* SnHg$_{2}$SiAs$_{4}$ (#82): r²SCAN+rVV10 permittivity at 633 nm (ε1) 10, permittivity at 633 nm (ε2) 16